Calculated properties

formula	space group	system	theory	E_f [eV]
Pt2SSe3	P3m1	neutral S vacancy, 24-atom cell, from the pure elements	PBE+D3(BJ)	2.05